DFT results

[PBEsol] K2Pb2Se3 (space group C2/m, monoclinic): E_f = -0.74 eV/atom